Within DFT-r2SCAN, Y4Pd5Pt (C2/m, #12) is found to have a mean Bader charge (Y) of 1.72 e, a mean Bader charge (Pd) of -1.15 e and a mean Bader charge (Pt) of -1.13 e.
Pd5Au2Ga (I4/mmm, #139) was studied in DFT-r2SCAN, where its mean Bader charge (Pd) equals -0.10 e, its mean Bader charge (Au) equals -0.11 e and its mean Bader charge (Ga) equals 0.72 e.
Within r²SCAN+rVV10, C4H2KN5O6 (P21/c) is found to have a mean Bader charge (K) of 0.90 e, a mean Bader charge (C) of 0.60 e, a mean Bader charge (O) of -0.54 e, a mean Bader charge (N) of -0.15 e and a mean Bader charge (H) of 0.36 e.
MgNiMnO(PO4)2 (Pnma, #62) was studied in r²SCAN+U, where its mean Bader charge (Mg) equals 1.80 e, its mean Bader charge (Ni) equals 1.42 e, its mean Bader charge (Mn) equals 2.05 e, its mean Bader charge (P) equals 3.88 e and its mean Bader charge (O) equals -1.45 e.
Within DFT-r2SCAN, BaPd2P (Cmmm, #65) is found to have a mean Bader charge (Ba) of 1.29 e, a mean Bader charge (Pd) of -0.41 e and a mean Bader charge (P) of -0.47 e.
Within DFT-r2SCAN, ZrCuGeAs (P4/nmm, #129) is found to have a mean Bader charge (Zr) of 1.61 e, a mean Bader charge (Cu) of 0.11 e, a mean Bader charge (Ge) of -0.61 e and a mean Bader charge (As) of -1.11 e.
YMgZr (Pmmn, #59) was studied in DFT-r2SCAN, where its mean Bader charge (Y) equals 0.97 e, its mean Bader charge (Mg) equals -0.43 e and its mean Bader charge (Zr) equals -0.54 e.
Within DFT-r2SCAN, Mn2Ir5SnB2 (P4/mbm, #127) is found to have a mean Bader charge (Mn) of 1.08 e, a mean Bader charge (Ir) of -0.69 e, a mean Bader charge (Sn) of 0.90 e and a mean Bader charge (B) of 0.20 e.
Within DFT-r2SCAN, BaPdIn5 (P4/mmm, #123) is found to have a mean Bader charge (Ba) of 1.03 e, a mean Bader charge (Pd) of -0.87 e and a mean Bader charge (In) of -0.03 e.
LaNiRhGe2 (I-4m2, #119) was studied in DFT-r2SCAN, where its mean Bader charge (La) equals 1.56 e, its mean Bader charge (Ni) equals -0.17 e, its mean Bader charge (Rh) equals -0.74 e and its mean Bader charge (Ge) equals -0.33 e.
CaAgVO4 (P21/m, #11) was studied in DFT-r2SCAN, where its mean Bader charge (Ag) equals 0.68 e, its mean Bader charge (Ca) equals 1.63 e, its mean Bader charge (V) equals 2.22 e and its mean Bader charge (O) equals -1.13 e.
Co2MnTe3 (P21/m, #11) was studied in r²SCAN+rVV10, where its mean Bader charge (Co) equals 0.11 e, its mean Bader charge (Mn) equals 0.84 e and its mean Bader charge (Te) equals -0.36 e.
ordered ZrAs0.5P0.5 (P63/mmc, #194) was studied in DFT-r2SCAN, where its mean Bader charge (Zr) equals 1.68 e, its mean Bader charge (As) equals -1.49 e and its mean Bader charge (P) equals -1.88 e.
CaPbAc2O6 (P21/c, #14) was studied in DFT-r2SCAN, where its mean Bader charge (Ca) equals 1.56 e, its mean Bader charge (Pb) equals 2.07 e, its mean Bader charge (Ac) equals 2.27 e and its mean Bader charge (O) equals -1.36 e.
K2AgCeBr6 (P21/c, #14) was studied in r²SCAN+U, where its mean Bader charge (K) equals 0.86 e, its mean Bader charge (Ag) equals 0.56 e, its mean Bader charge (Ce) equals 1.97 e and its mean Bader charge (Br) equals -0.71 e.
Within DFT-r2SCAN, NiIrVS4 (Imma, #74) is found to have a mean Bader charge (Ni) of 0.65 e, a mean Bader charge (Ir) of 0.61 e, a mean Bader charge (V) of 1.52 e and a mean Bader charge (S) of -0.70 e.
Within DFT-r2SCAN, Ca2FeB10 (Pbam, #55) is found to have a mean Bader charge (Ca) of 1.51 e, a mean Bader charge (Fe) of 0.47 e and a mean Bader charge (B) of -0.35 e.
CrPt9Ga2 (P4/mmm, #123) was studied in DFT-r2SCAN, where its mean Bader charge (Cr) equals 1.21 e, its mean Bader charge (Pt) equals -0.35 e and its mean Bader charge (Ga) equals 0.99 e.
Cs2TeF7 (C2/c, #15) was studied in DFT-r2SCAN, where its mean Bader charge (Cs) equals 0.94 e, its mean Bader charge (Te) equals 3.18 e and its mean Bader charge (F) equals -0.72 e.
Pd4Pt2Zn (C2/m, #12) was studied in DFT-r2SCAN, where its mean Bader charge (Pd) equals -0.05 e, its mean Bader charge (Pt) equals -0.21 e and its mean Bader charge (Zn) equals 0.63 e.
Within DFT-r2SCAN, low-temperature Mg2NiH4 is found to have a mean Bader charge (Mg) of 1.65 e, a mean Bader charge (Ni) of -0.67 e and a mean Bader charge (H) of -0.66 e.
Within DFT-r2SCAN, D019 MoCo3 (P63/mmc, #194) is found to have a mean Bader charge (Mo) of 0.65 e and a mean Bader charge (Co) of -0.22 e.
KLaZnS3 (Pnma, #62) was studied in DFT-r2SCAN, where its mean Bader charge (K) equals 0.82 e, its mean Bader charge (La) equals 1.94 e, its mean Bader charge (Zn) equals 0.89 e and its mean Bader charge (S) equals -1.22 e.
Y3GeS6 (Cmc21, #36) was studied in DFT-r2SCAN, where its mean Bader charge (Y) equals 2.04 e, its mean Bader charge (Ge) equals 1.10 e and its mean Bader charge (S) equals -1.20 e.
C14H16O2 (P-1, #2) was studied in r²SCAN+rVV10, where its mean Bader charge (C) equals 0.13 e, its mean Bader charge (H) equals 0.03 e and its mean Bader charge (O) equals -1.19 e.
Within r²SCAN+U, Li5Mn3Cr2O10 (P-1, #2) is found to have a mean Bader charge (Li) of 0.90 e, a mean Bader charge (Mn) of 1.78 e, a mean Bader charge (Cr) of 1.82 e and a mean Bader charge (O) of -1.35 e.
C6H4Cl3N (P21, #4) was studied in r²SCAN+rVV10, where its mean Bader charge (C) equals 0.15 e, its mean Bader charge (H) equals 0.27 e, its mean Bader charge (N) equals -1.23 e and its mean Bader charge (Cl) equals -0.24 e.
Within DFT-r2SCAN, Zr4GeC3 (P63/mmc, #194) is found to have a mean Bader charge (Zr) of 1.85 e, a mean Bader charge (Ge) of -1.17 e and a mean Bader charge (C) of -2.08 e.
MoO3 (P4/nmm, #129) was studied in DFT-r2SCAN, where its mean Bader charge (Mo) equals 2.90 e and its mean Bader charge (O) equals -0.97 e.
Tb2Mg3Ni2 (Cmmm, #65) was studied in DFT-r2SCAN, where its mean Bader charge (Tb) equals 1.28 e, its mean Bader charge (Mg) equals 0.17 e and its mean Bader charge (Ni) equals -1.54 e.
Sr2RhCuZn6 (Fm-3m) was studied in DFT-r2SCAN, where its mean Bader charge (Sr) equals 1.38 e, its mean Bader charge (Rh) equals -1.13 e, its mean Bader charge (Cu) equals -0.66 e and its mean Bader charge (Zn) equals -0.16 e.
Within DFT-r2SCAN, Hf2Ag3 (P4/nmm) is found to have a mean Bader charge (Hf) of 1.18 e and a mean Bader charge (Ag) of -0.77 e.